{"formula": "triniobium octabromide", "case": "freestanding sheet", "xc": "MGGAC", "density of states N(E) averaged over approximately E_F ± 0.4 eV [states/eV per atom]": 0.256}
{"formula": "La1 N1 Ni1 Si1", "sg": "#129", "xc": "DFT-LDA", "remark": "doubtful: it includes the strain energy of another functional's geometry", "formation energy [eV/atom]": -1.24}
{"formula": "Ca1 Co1 Si1(100) surface", "sg": "#129", "case": "film thickness 5.8 Å", "xc": "r2SCAN meta-GGA", "E_surf [J m-2]": 1.34}
{"formula": "Ag1 Al1 Cd1 Te3", "sg": "#8", "xc": "DFT (PBEsol)", "bulk modulus B [GPa]": 46}
{"formula": "In2Al3P5", "sg": "I-4m2", "case": "Sn substituting for P (next to 4 In), 1 in 25", "xc": "r2SCAN+D3(BJ)-ATM", "ΔE_sub [eV]": 2.42}
{"formula": "In3 Se4", "sg": "#166", "case": "Ta on the In site (6-fold site), with 16.7% tantalum", "xc": "optB86b-vdW", "density of states N(E) averaged over approximately E_F ± 0.4 eV [states/eV per atom]": 0.431}
{"formula": "VIr2", "sg": "I41/amd", "xc": "r2SCAN+D3(BJ)-ATM", "formation energy [eV/atom]": -0.53}
{"formula": "Co1 Pd2(001) surface", "sg": "#71", "case": "film thickness 16.2 Å", "xc": "r2SCAN meta-GGA", "work function [eV]": 4.45}
{"formula": "In2 O5 V1", "sg": "#63", "xc": "MACE-MPA-0 (machine-learned potential)", "remark": "without LO-TO splitting", "highest optical phonon frequency at Γ [cm^-1]": 702}
{"formula": "Mg4GaSn5", "sg": "P4/mmm", "xc": "WC", "density of states N(E) averaged over approximately E_F ± 0.2 eV [states/eV per atom]": 0.415}
{"formula": "VMnAl2", "sg": "P4/mmm", "case": "neutral Al-on-V antisite, 32-atom cell", "xc": "PBEsol+DMFT", "largest paramagnetic-state d-shell local moment at long times [μ_B]": 2.720, "largest instantaneous d-shell magnetic moment [μ_B]": 3.062}
{"formula": "Fe1 Ge2 Ru1 Sr1(100) surface", "sg": "#119", "case": "film thickness 8.2 Å", "xc": "HSE06 hybrid DFT", "magnetic moment per atom [μB/atom]": 0.53}